1. bare Ru(0001), reaction Ru(tmm)(CO)3 → Ru(tmm)(CO)2* + CO* (Ru(tmm)(CO)3 = tricarbonyl(trimethylenemethane)ruthenium) at a full inhibitor layer of butyl(dimethylamino)dimethylsilane (bound by SiMe2(nBu)(NMe2) → SiC8H20N* + ½ H2; 1.9 per nm²), 1.57 nm² cell, gas at 10 Pa: transition-state theory on rev-vdW-DF2//r²SCAN+rVV10 (remark: not checked against measurements; from a constrained structure, not a true saddle; the inhibitors move aside, over an unknown barrier; the rate leaves out the wait in a deeper state, so may be far too fast; the top may be a constrained point on the way into the layer; with estimated vibrations) log10 of the net rate per site in s⁻¹ at 150 °C, ignoring competing reactions -4.1, log10 of the net rate per site in s⁻¹ at 250 °C, ignoring competing reactions -3.6, log10 of the net rate per site in s⁻¹ at 350 °C, ignoring competing reactions -3.3
2. bare TiN(100), reaction C4H4N* + H2 → pyrrole + H* at a full inhibitor layer of pyrrole (bound by pyrrole → C4H4N* + ½ H2; 3.9 per nm²), 1.78 nm² cell, gas at 10 Pa: transition-state theory on optB88-vdW//r²SCAN+rVV10 (remark: r2SCAN+rVV10 missed its lab check on layers' densities and losses) Arrhenius activation energy for product desorption into the gas phase at 250 °C 0.75 eV, log10 of the rate coefficient for desorption of the gaseous product in s⁻¹ at 250 °C 10.4
3. amorphous SiO2 with 4.1 OH per nm², reaction [C4H10O3P]* + Mo(PhEt)2 → [C4H10O3P]Mo(PhEt)* + PhEt (Mo(PhEt)2 = bis(ethylbenzene)molybdenum) at a full inhibitor layer of butylphosphonic acid (bound by BuPO3H2 + OH* → PC4H10O3* + H2O; 3.4 per nm²), less one molecule per cell,, 1.45 nm² cell, gas at 10 Pa: transition-state theory on optB88-vdW//r²SCAN+rVV10 (remark: not checked against measurements; no saddle was found; one patch of a glass that a learned potential made; the products lie above the transition state; the slab has a lower form; with estimated vibrations) log10 of the net rate per site in s⁻¹ at 150 °C, ignoring competing reactions -22.8, log10 of the net rate per site in s⁻¹ at 350 °C, ignoring competing reactions -13.9
4. amorphous HfO2 with an OH density of 6.7 nm⁻² and an adsorbed O-Ru(cymene)(chd·H)* left by O-H* + Ru(cymene)(chd), H2 adsorbed, 1.19 nm² cell: transition-state theory on ωB97M-V//r²SCAN+rVV10 (remark: not checked against measurements; one patch of a glass that a learned potential made) lg(k_des/s⁻¹), molecular desorption, T = 150 °C 12.7, lg(k_des/s⁻¹), molecular desorption, T = 250 °C 12.9, lg(k_des/s⁻¹), molecular desorption, T = 350 °C 12.9, lg(k_des/s⁻¹), molecular desorption, T = 450 °C 13.0
5. clean Mo(110), reaction [C4H9S]* + Ta(NtBu)(NMe2)3 → NMe2* + [C4H9S]Ta(NtBu)(NMe2)2 (Ta(NtBu)(NMe2)3 = (tert-butylimido)tris(dimethylamido)tantalum) at a full inhibitor layer of butanethiol (bound by BuSH → C4H9S* + ½ H2; 5.9 per nm²), less one molecule per cell,, 1.54 nm² cell, gas at 10 Pa: transition-state theory on r²SCAN+rVV10 (remark: not checked against measurements; a structure isn't fully relaxed; a surface atom is drawn up, over an unknown barrier; from a constrained structure, not a true saddle; its electronic state is in doubt; the final products' energy is unknown; with estimated vibrations) log10 of the net rate per site in s⁻¹ at 150 °C, ignoring competing reactions -76.5, log10 of the net rate per site in s⁻¹ at 250 °C, ignoring competing reactions -63.0, log10 of the net rate per site in s⁻¹ at 350 °C, ignoring competing reactions -53.9
6. clean W(110), reaction [C4H9S]* + AlMe2(OiPr) → Me* + [C4H9S]AlMe(OiPr) (AlMe2(OiPr) = isopropoxodimethylaluminium) at a full inhibitor layer of butanethiol (bound by BuSH → C4H9S* + ½ H2; 6.1 per nm²), 1.48 nm² cell, gas at 10 Pa: transition-state theory on rev-vdW-DF2//r²SCAN+rVV10 (remark: not checked against measurements; an inhibitor lifts off the surface, over an unknown barrier; from a constrained structure, not a true saddle; with estimated vibrations) log10 of the forward rate constant from the adsorbed state (s⁻¹) at 250 °C -23.7
7. non-crystalline Ta2O5 with 4.7 surface OH groups per square nanometer, reaction O-H* + Ru(EtCp)(NC4H4) → O-Ru(NC4H4)* + EtCpH (Ru(EtCp)(NC4H4) = (ethylcyclopentadienyl)(pyrrolyl)ruthenium), 1.27 nm² cell, gas at 10 Pa: transition-state theory on rev-vdW-DF2//r²SCAN+rVV10 (remark: this method missed its lab check on sticking probabilities; one patch of a glass that a learned potential made; the slab has a lower form) log10 of the net rate per site in s⁻¹ at 150 °C, ignoring competing reactions -15.8, log10 of the net rate per site in s⁻¹ at 250 °C, ignoring competing reactions -9.4, log10 of the net rate per site in s⁻¹ at 350 °C, ignoring competing reactions -6.5, log10 of the net rate per site in s⁻¹ at 450 °C, ignoring competing reactions -5.5
8. bare Cu(111), reaction [C3H2N2]H* + Ru(EtCp)2 → [C3H2N2]Ru(EtCp)* + EtCpH (Ru(EtCp)2 = bis(ethylcyclopentadienyl)ruthenium) at a full inhibitor layer of imidazole (bound by imidazole → C3H3N2* + ½ H2; 6.1 per nm²), less one molecule per cell,, 1.48 nm² cell: r²SCAN+rVV10 (remark: a spectator ligand has slipped on or left its metal; an unconfirmed saddle) transition-state H–C distance (reacting atoms) 1.30 Å, transition-state Ru–N distance (reacting atoms) 2.12 Å, transition-state N–H distance (reacting atoms) 2.84 Å, shortest reacting Ru–C distance at the TS (of 5) 2.11 Å, longest of the 5 reacting Ru–C distances at the transition state 2.19 Å
9. clean Co(0001), reaction CoCp2 → Co(C5H5)* + C5H5* (CoCp2 = bis(cyclopentadienyl)cobalt) at a full inhibitor layer of acetic acid (bound by AcOH → C2H3O2* + ½ H2; 6.8 per nm²), 1.47 nm² cell: rev-vdW-DF2//r²SCAN+rVV10 (remark: not checked against measurements; a structure isn't fully relaxed; a surface atom is drawn up, over an unknown barrier; from a constrained structure, not a true saddle; its electronic state is in doubt) E_a from the adsorbed state 4.50 eV
10. amorphous MoO3 with 4.1 OH per nm² (a model of molybdenum's native oxide), reaction RuCp2 → Ru(C5H5)* + C5H5* (RuCp2 = bis(cyclopentadienyl)ruthenium), 1.46 nm² cell: rev-vdW-DF2//r²SCAN+rVV10 (remark: r2SCAN+rVV10 missed its lab check on barriers; a higher saddle may lie on the way; a lower path may exist; a structure isn't fully relaxed; an electron probably moves on adsorption; one patch of a glass that a learned potential made; the adsorbed molecule is an ion; the path was followed in a higher electronic state; the saddle covers only part of the step) E_a from the adsorbed state 2.79 eV
11. distorted bare cubic TaN(100) surface, reaction [C4H9O3P]H* + MoCl5 → [C4H9O3P]MoCl4* + HCl at a full inhibitor layer of butylphosphonic acid (bound by BuPO3H2 → PC4H10O3* + ½ H2; 5.2 per nm²), 1.54 nm² cell, gas at 10 Pa: transition-state theory on r²SCAN+rVV10 (remark: not checked against measurements; each molecule is taken to wait as the bound ion; its electronic state is in doubt; the adsorbed precursor is ionized, so this holds only at about one per cell; the ideal slab's distortion is peculiar to this cell; with estimated vibrations) log10 of the net rate per site in s⁻¹ at 250 °C, ignoring competing reactions -15.2, log10 of the net rate per site in s⁻¹ at 400 °C, ignoring competing reactions -9.5, log10 of the net rate per site in s⁻¹ at 550 °C, ignoring competing reactions -6.3
12. β-Si3N4(0001) with 6.0 OH and 6.0 NH per nm², carrying the product of O-H* + Mo(PhEt)2 → O-Mo(PhEt)(PhEt·H)*, reaction Mo(PhEt)(PhEt·H)* + H2 → MoH(PhEt)(PhEt·H)* + H* (with that H on an atom that held the fragment), 1.50 nm² cell: r²SCAN+rVV10 (remark: not checked against measurements; a product has no bond to the surface, and might desorb; other bonds change too; the reference surface relaxed to a lower form; the slab has a lower form; the surface rearranged as it relaxed) energy change of reaction from isolated reactants to adsorbed products -0.55 eV